At the r²SCAN level, the fcc Ir Σ67(337)/[11̄0] symmetric tilt GB shows a radius of the largest interstitial hole, to the nearest nucleus of 2.12 Å.
According to HSE, N-for-Te substitution in a freestanding monolayer of GaTe (remark: such sites, shapes and spins missed their lab check) has a net spin polarization N_↑ − N_↓ in the -1 charge state of 0.0 μB, a nearest-neighbour N–Ga distance in charge state -1 of 1.91 Å and a Bader charge of N for the defect in charge state -1 of -1.56 e.
According to r²SCAN, a Zn atom (bonded to 4 O at 1.95 to 2.09 Å) in amorphous indium gallium zinc oxide with an atomic ratio of In:Ga:Zn = 3:1:1 (sample 4, generated by quenching, no defect introduced) (remark: such values missed their lab check; a learned potential made the glass) has a C_Q(⁶⁷Zn) of 20.0 MHz and a quadrupolar asymmetry parameter ηQ of 0.73.
At the B3LYP-D4/C-PCM level, the second transition state in the aqueous cleavage of the Si-N bond of Si(NH2)2(OH)-N(SiH3)2 (a cluster model of silicon nitride) by F⁻ (3 further explicit waters, etchant at 1 mol/L, associative path; at this point: Si-N breaks) shows a Si–N_LG distance (LG: leaving group) of 2.701 Å and a magnitude of the imaginary frequency ν‡ of 76 cm⁻¹.
At the RPBE//rev-vdW-DF2 level, the reaction C2H2* → 2 CH* on N/Ti-terminated TiN(100) shows an activation energy from the adsorbed reactant of 1.67 eV and an apparent activation energy relative to the gas-phase reactant of 1.68 eV.
According to rev-vdW-DF2//r²SCAN+rVV10, the ligand transfer F* + Hacac → acac* + HF, which hands acac to a top Ga atom (originally bonded to 3 F and 2 O) on fluorinated β-Ga2O3(010), with 11.6 F per nm² (1.37 nm² cell) (remark: r2SCAN+rVV10 missed its lab check on barriers; a lower path may exist; the saddle may be that of another motion; the surface is metastable, as it has a lower form) has a forward activation barrier starting from the adsorbed reactant of 0.97 eV, a TS energy relative to separated reactants of -0.73 eV, an energy barrier of the back reaction from the adsorbed products of 0.49 eV and an overall barrier height with desorption, max(Ej − Ei) for state j after state i of 1.06 eV.
At the r²SCAN level, an In atom (bonded to 6 O; 2.83 Å from the defect) at interstitial H (charge -1; as H on metal; nearest metals Zn at 1.6 Å, Zn at 1.9 Å, In at 2.5 Å, Zn at 2.7 Å and In at 2.8 Å) in amorphous InGaZnO4 (cooled at 3 K/ps) (remark: not checked against measurements; a learned potential made the glass; usually not the lowest form at this charge; includes a lasting rearrangement of the glass; without the cell's charged background, about 0.2 eV higher per unit of positive charge; with the core hole its sign may differ) shows an In 1s BE shift (initial state only) vs. mean In BE of the defect-free film of -0.12 eV and an initial-state contribution to the In 1s binding energy shift, referenced to the same atom with no defect present of 0.01 eV.
According to rev-vdW-DF2, CN-covered Si-terminated tetragonal WSi₂(112) (cell cross-section 1.24 nm^2) (remark: the surface itself rearranges) has a work function Φ at 4.8 nm⁻² of 6.82 eV, a Bader net charge per adsorbed species (mean) at 4.8/nm² of -0.98 e, a work function Φ at 9.6 nm⁻² of 7.44 eV and a Bader net charge per adsorbed species (mean) at 9.6/nm² of -1.28 e.
According to r²SCAN, the polar Pca2₁ phase of Hf₀.₅Zr₀.₅O₂ with 3.12 cat.% Gd and F on 1.56% of anion sites (zero stress, single Zr₁₆Hf₁₅GdO₆₃F SQS, single domain, axis 1 ∥ long axis, axis 3 ∥ P (fluorite reference)) (remark: not checked against measurements) has an elastic constant C11 of 362 GPa, an elastic constant C22 of 395 GPa, an elastic constant C33 of 387 GPa, an elastic constant C23 of 129 GPa, an elastic constant C13 of 106 GPa and an elastic constant C12 of 140 GPa.
According to r²SCAN+rVV10//rev-vdW-DF2, HCHO* → CH₂* + O* on EtCp-precovered Ru(0001) (1.9 EtCp/nm²) (cell cross-section 1.59 nm^2) (remark: the same calculation in rev-vdW-DF2 missed its lab check on clean surfaces' barriers; any barrier to entering the layer is left out) has an apparent activation energy relative to the gas-phase reactant of -0.56 eV.
At the LAK on r²SCAN+rVV10 geometries level, 2H-WSe₂:Ta (P63/mmc, 12.5% W-site substitution, [Ta] = 2.0×10²¹ cm⁻³) (bulk layered material, ordered neutral dopants, lattice constants fixed at pristine r2SCAN+rVV10 values, SOC neglected) (remark: the same calculation in HSE06 missed its lab check) shows a calculated ΔEg on doping (host-like band edges) of -0.104 eV.
According to harmonic transition-state theory on r²SCAN+rVV10//rev-vdW-DF2, loss of one Br atom from adsorbed SiBr₃I to the surface, forming SiBr₂I* and Br*, on Si-terminated MoSi₂(112) in the tetragonal phase (remark: the same calculation in rev-vdW-DF2 missed its lab check on barriers; an adsorbate has partly split) has a log10(kf/s⁻¹) at 200 °C of 10.8, a log10(kf/s⁻¹) at 300 °C of 11.0 and a log10(kf/s⁻¹) at 400 °C of 11.2.